DFT results

formula  system  method  result
TS for N penetration into the Si/Ti-terminated TiSi(210) surface  axes b < c < a, the most weakly bound atom of an adsorbed layer of 5.1 N atoms/nm² (5 per cell), with the others left on the surface, between its most stable site up to 2.15 Å deep and that 2.15 to 4.3 Å deep  rev-vdW-DF2  largest displacement of a host atom (in the cell, from all its N atoms together) 0.41 Å; strain energy of the host lattice (in the cell, from all its N atoms together) 2.26 eV
P adsorbed on Mo(111)  P coverage 1.9 atoms/nm², lowest-energy site  rev-vdW-DF2  largest displacement of a host atom 0.20 Å; strain energy of the host lattice 0.26 eV
the transition state for diffusion of B into the Cu(100) surface  1.7 B atoms/nm², between its most stable site on the surface and that up to 2.15 Å deep  rev-vdW-DF2  largest displacement of a host atom 1.07 Å; strain energy of the host lattice 0.99 eV
interstitial fluorine impurity just beneath the (10-11) face of ruthenium  1.5 F nm⁻², minimum-energy subsurface site no deeper than 2.15 Å  rev-vdW-DF2  largest displacement of a host atom 0.35 Å; strain energy of the host lattice 2.65 eV